We ran PBEsol on rescaled r2SCAN geometries on an unsupported 0.68-nm-thick nanosheet with (112) faces, made of NbAs (niobium arsenide) in I4₁md, No. 109 (6-atomic-layer slab, asymmetrically terminated, topmost layer Nb) (remark: functionals differ widely on its moments) and found that its density of states at the Fermi level is 1.08 states/(eV atom).
We ran GGA-PBEsol on chlorine atoms randomly occupying carbon lattice sites in TaC (tantalum carbide) in Fm-3m, No. 225 (concentration 6% on the carbon sublattice, 2.9 per 100 sites overall) and found that its density of states at the Fermi level is 0.34 states/(eV atom).
We ran GGA-PBEsol on antisite disorder in Ru2Al3 in I4/mmm (long-range order parameter 0.90, where 1 is ordered and 0 random) (remark: run without spin, though such a defect may be magnetic) and found that its density of states at the Fermi level is 0.38 states/(eV atom) and its total energy per atom referenced to the perfect lattice is 0.083 eV atom⁻¹.
When molybdenum atoms randomly occupying silicon lattice sites in Mo₃Si (molybdenum silicide) in Pm-3n, No. 223 (concentration 48% on the silicon sublattice, 12.0 per 100 sites overall) is calculated with r2SCAN on PBEsol geometries, the density of states at the Fermi level is 0.60 states/(eV atom).
We ran r2SCAN on PBEsol geometries on randomly placed interstitial O atoms in TiSi in Pnma (3.1 per 100 lattice sites) and found that its density of states at the Fermi level is 0.31 states/(eV atom).
We ran r2SCAN on PBEsol geometries on a random distribution of aluminum vacancies in Rh-Al compound RhAl in Pm-3m, No. 221 (concentration 6% on the aluminum sublattice, 2.8 per 100 sites overall) and found that its density of states at the Fermi level is 0.15 states/(eV atom).
When an isolated [111] nanowire with a diameter of 0.62 nm, made of ZrN (zirconium nitride) in Fm-3m, No. 225 (20-atom Zr₁₀N₁₀ repeat unit) is calculated with PBEsol on rescaled r2SCAN geometries, the electronic DOS per atom at the Fermi energy (smearing applied, Fermi energy in the bandgap) is 0.191 states/(eV atom).
When a free-standing 2.45 nm thick (111) film of CoSi2 in Fm-3m (24 atomic layers, both faces Si-terminated and cut 0.77 Å above the next Co layer) is calculated with RPBE on rescaled r2SCAN geometries, the density of states at the Fermi level is 0.477 states/(eV atom).
We ran RPBE on rescaled r2SCAN geometries on an isolated [2-1-10] nanowire with a diameter of 0.85 nm, made of WC (tungsten carbide) in P-6m2, No. 187 (16-atom W₈C₈ repeat unit) (remark: functionals differ widely on its moments; its moments gain little, and may vanish with more k-points) and found that its density of states at the Fermi level is 0.401 states/(eV atom).
When silicon atoms randomly occupying hafnium lattice sites in HfN (hafnium nitride) in Fm-3m, No. 225 (concentration 24% on the hafnium sublattice, 12.0 per 100 sites overall) is calculated with GGA-PBEsol (remark: the lattice partly rebuilt itself on relaxing; not fully relaxed), the density of states at the Fermi level is 0.26 states/(eV atom).
We ran RPBE on rescaled r2SCAN geometries on an unsupported 0.69-nm-thick nanosheet with (111) faces, made of Al in Fm-3m, No. 225 (3 layers of atoms, upper face decorated with ordered oxygen adatoms at an areal density of 7.3 nm⁻²) and found that its DOS(E_F) normalised by the number of atoms in the conductor is 0.396 states/(eV atom).
We ran PBEsol + non-self-consistent spin-orbit coupling on rescaled r2SCAN geometries on an isolated [100] nanowire with a diameter of 0.61 nm, made of NbP (niobium phosphide) in I4₁md, No. 109 (6-atom Nb₃P₃ repeat unit) and found that its density of states at the Fermi level is 0.657 states/(eV atom).
When a free-standing 0.45 nm diameter [100] nanowire of PtSi in Pnma (6 atoms per repeat, as Pt3Si3) is calculated with RPBE on rescaled r2SCAN geometries (remark: partly reconstructed from the ideal cut), the electronic DOS per atom at the Fermi energy (smearing applied, Fermi energy in the bandgap) is 0.0020 states/(eV atom).
When an unsupported 1.24-nm-thick nanosheet with (111) faces, made of NiSi₂ (nickel silicide) in Fm-3m, No. 225 (12 atomic layers, Si termination top and bottom, bulk-truncated d_12(Si–Ni) = 0.78 Å, ordered O adatoms (8 nm⁻²) on the top face only) is calculated with RPBE on rescaled r2SCAN geometries, the DOS(E_F) normalised by the number of atoms in the conductor is 0.316 states/(eV atom).
When a random distribution of aluminum vacancies in Al-Re compound Al₆Re in Cmcm, No. 63 (concentration 7% on the aluminum sublattice, 6.1 per 100 sites overall) is calculated with r2SCAN on PBEsol geometries (remark: the perfect host distorts too; many defects may have changed form on relaxing; not fully relaxed), the density of states at the Fermi level is 0.33 states/(eV atom).
When an unsupported 0.59-nm-thick nanosheet with (101) faces, made of MoSi₂ (molybdenum silicide) in I4/mmm, No. 139 (6 atomic layers, Si termination top and bottom, bulk-truncated d_12(Si–Mo) = 0.99 Å, ordered Cl adatoms (7.4 nm⁻²) on the top face only) is calculated with RPBE on rescaled r2SCAN geometries, the DOS(E_F) normalised by the number of atoms in the conductor is 0.319 states/(eV atom).
We ran GGA-PBEsol on a free-standing 0.46 nm diameter [110] nanowire of Co in Fm-3m (4 atoms per repeat) and found that its density of states at the Fermi level is 1.50 states/(eV atom).
We ran r2SCAN on PBEsol geometries on nitrogen atoms inserted at random interstitial positions in Rh in Fm-3m, No. 225 (2.9 for every 100 atomic sites of the perfect crystal) and found that its density of states at the Fermi level is 1.2 states/(eV atom).
When an unsupported 1.12-nm-thick nanosheet with (101) faces, made of Cu-Al compound CuAl₂ in I4/mcm, No. 140 (18-atomic-layer slab, Al-terminated on both sides, unrelaxed spacing of 0.34 Å to the subsurface Cu layer) is calculated with RPBE on rescaled r2SCAN geometries (remark: partly reconstructed from the ideal cut), the density of states at the Fermi level is 0.366 states/(eV atom).
When chemical (antisite) disorder in Pt-Al compound PtAl in P2₁3, No. 198 (S_LRO = 0.75, versus 1 for the ordered crystal and 0 for random site occupancy) is calculated with GGA-PBEsol, the density of states at the Fermi level is 0.29 states/(eV atom) and the total energy per atom referenced to the perfect lattice is 0.201 eV atom⁻¹.
When randomly placed Si atoms on Hf sites in HfSi2 in Cmcm (5.9 per 100 lattice sites, or 18% of the Hf sites) is calculated with LDA on PBEsol geometries (remark: many defects may have changed form on relaxing), the density of states at the Fermi level is 0.23 states/(eV atom).
We ran GGA-PBEsol on amorphous Al₃Ni (a-Al₃Ni) (quenched from the melt) (remark: not fully relaxed; a learned potential made the glass) and found that its density of states at the Fermi level is 0.35 states/(eV atom) and its energy above the Pnma crystal is 0.137 eV/atom.
We ran r²SCAN on an isolated [10-10] nanowire with a diameter of 0.63 nm, made of MoP (molybdenum phosphide) in P-6m2, No. 187 (12-atom Mo₆P₆ repeat unit) (remark: partly reconstructed from the ideal cut) and found that its density of states at the Fermi level is 0.326 states/(eV atom).
We ran GGA-PBEsol on carbon atoms inserted at random interstitial positions in Ta in Im-3m, No. 229 (3.0 for every 100 atomic sites of the perfect crystal) and found that its density of states at the Fermi level is 1.1 states/(eV atom).
We ran RPBE on rescaled r2SCAN geometries on an unsupported 1.67-nm-thick nanosheet with (001) faces, made of NiSi (nickel silicide) in Pnma, No. 62 (24-atomic-layer slab, Si-terminated on both sides, unrelaxed spacing of 0.59 Å to the subsurface Ni layer) (remark: a slightly lower magnetic state may exist) and found that its density of states at the Fermi level is 0.373 states/(eV atom).
When amorphous Co20Al80 (melt-quenched) is calculated with r2SCAN on PBEsol geometries (remark: a learned potential made the glass), the density of states at the Fermi level is 0.35 states/(eV atom).
We ran RPBE on rescaled r2SCAN geometries on a free-standing 3.1 nm thick (111) film of Cu in Fm-3m (15 atomic layers, with 9 N atoms/nm² adsorbed in an ordered layer on the top face) and found that its DOS(E_F) normalised by the number of atoms in the conductor is 0.334 states/(eV atom).
When nitrogen atoms inserted at random interstitial positions in Ni-Al compound NiAl in Pm-3m, No. 221 (2.8 for every 100 atomic sites of the perfect crystal) is calculated with r2SCAN on PBEsol geometries, the density of states at the Fermi level is 0.37 states/(eV atom).
When an unsupported 0.8-nm-thick nanosheet with (110) faces, made of Co-Al compound CoAl in Pm-3m, No. 221 (4 layers of atoms, upper face decorated with ordered fluorine adatoms at an areal density of 8.9 nm⁻²) is calculated with RPBE on rescaled PBEsol geometries, the DOS(E_F) normalised by the number of atoms in the conductor is 0.799 states/(eV atom).
We ran RPBE on rescaled r2SCAN geometries on a free-standing 0.48 nm diameter [0001] nanowire of VSi2 in P6222 (9 atoms per repeat, as V3Si6) (remark: partly reconstructed from the ideal cut; functionals differ widely on its moments) and found that its density of states at the Fermi level is 0.506 states/(eV atom).
We ran PBEsol + non-self-consistent spin-orbit coupling on rescaled r2SCAN geometries on an unsupported 0.63-nm-thick nanosheet with (100) faces, made of W in Im-3m, No. 229 (4-atomic-layer-thick film) (remark: functionals differ widely on its moments) and found that its density of states at the Fermi level is 1.41 states/(eV atom).
When randomly placed Al atoms on Sc sites in ScAl in Pm-3m (6.1 per 100 lattice sites, or 12% of the Sc sites) is calculated with r2SCAN on PBEsol geometries (remark: many defects may have changed form on relaxing; a cell changed shape, which a film might not allow), the density of states at the Fermi level is 0.49 states/(eV atom).